perovskite YGaO₃ [Pnma, orthorhombic] by GGA-PBEsol -> formation enthalpy -2.85 eV/atom
Li₂PdTeO₆ [R3, rhombohedral], Br(Te) center, 1 in 4 by PET-OMat-S (machine-learned potential) -> substitution energy E_sub 6.28 eV
TiV5W6 [Immm] by optB88-vdW -> density of electronic states g(E) within roughly 0.4 eV on either side of the Fermi level 0.983 states/eV per atom
CsRbHOCl [Cm, monoclinic] by GGA-PBEsol -> formation enthalpy -1.59 eV/atom
V2ZnN [R-3m], (11-20) surface, 4.3 Å film by r²SCAN -> density of electronic states g(E) within roughly 0.2 eV on either side of the Fermi level 0.636 states/eV per atom
LaPdGa₂Al₄ [P4/mmm, tetragonal] by r²SCAN -> density of electronic states g(E) within roughly 0.4 eV on either side of the Fermi level 0.220 states/eV per atom
Cd₃PbTa₄O₁₄ [R3̄m, rhombohedral] by HSE -> average volume per atom 13.1 Å3/atom
CuMnFe₄O₈ [F4̄3m, cubic] by r2SCAN+rVV10 -> density of electronic states g(E) within roughly 0.4 eV on either side of the Fermi level 0.450 states/eV per atom, spin polarization near E_F 62.34 %, highest spin magnetic moment among all atomic sites 4.059 μB
Cd2SnBr6 [C2/m], Hg substituting for Cd, 1 in 8 by rVV10 -> computed widest gap in the density of states around E_F 1.415 eV, computed E_gap (HOMO-LUMO) 1.415 eV
(112̄0) HgSbP surface [P3m1, trigonal], 9.6 Å film by GGA-PBEsol -> surface energy per unit area 0.40 J/m2
MnPt4Co4 [I4/mmm] by SevenNet-0 (machine-learned potential) -> formation enthalpy -0.10 eV/atom
B11 TiAu [P4/nmm] by r2SCAN+SOC -> density of electronic states g(E) within roughly 0.4 eV on either side of the Fermi level 0.531 states/eV per atom
Ti₂CSi MAX phase, Bi(Si) center, 1 in 8 by MACE-MPA-0 (machine-learned potential) -> substitution energy E_sub 1.55 eV
ordered In₀.₂₅Ga₀.₅Al₀.₂₅P [P3m1, trigonal], V(Ga)⁰ center (site 1 of 2), 32-atom cell, from the pure elements by HSE (remark: doubtful: it includes the strain energy of another functional's geometry) -> E_form 5.07 eV
Heusler LiRhGa₂, Li(Rh)⁰ center, 64-atom cell, from the pure elements by r²SCAN (remark: doubtful) -> E_form 1.42 eV
ScVF₆ [Fm3̄m, cubic], v(Sc)⁰ center, 32-atom cell by r²SCAN -> total magnetization of the cell 5 μB, highest spin magnetic moment among all atomic sites 1.654 μB
Zr₃GeSi [Cmmm, orthorhombic] by r²SCAN -> density of electronic states g(E) within roughly 0.4 eV on either side of the Fermi level 0.688 states/eV per atom
(0001) MoPd₂ surface [R3̄m, rhombohedral], 6.7 Å film by GGA-PBEsol -> density of electronic states g(E) within roughly 0.2 eV on either side of the Fermi level 1.082 states/eV per atom
Rb₂Mg₃GeP₄ [C222, orthorhombic], Hᵢ⁰ center, 30-atom cell, from the pure elements by PBEsol+D3(BJ) (remark: doubtful: it includes the strain energy of another functional's geometry) -> E_form 0.47 eV
Be3Cd2Zn2Se7 [Cm], Te substituting for Se (site 2 of 7), 1 in 21 by r2SCAN-L (remark: doubtful: it includes the strain energy of another functional's geometry) -> substitution energy E_sub 0.50 eV
TaNi [P4/nmm, tetragonal] by GGA-PBEsol -> density of electronic states g(E) within roughly 0.2 eV on either side of the Fermi level 0.542 states/eV per atom, mean carrier speed at the Fermi energy 4.344 10⁵ m/s, Hill shear modulus 86.96 GPa, Hill Young's modulus E_H 231.7 GPa, c11 298.1 GPa, c12 205.7 GPa
NbPd2 [Immm] by PBEsol+DMFT -> long-time d-shell moment in the paramagnet (maximum over sites) 0.098 μB, largest instantaneous d-electron local moment 1.758 μB
(112̄0) ordered Hg₀.₂Zn₀.₈Se₀.₂Te₀.₈ surface [R3m, rhombohedral], 6.4 Å film by r²SCAN -> surface energy per unit area 0.26 J/m2
(110) WRhPt surface [Imm2, orthorhombic], 8.9 Å film by r2SCAN+SOC -> density of electronic states g(E) within roughly 0.2 eV on either side of the Fermi level 0.872 states/eV per atom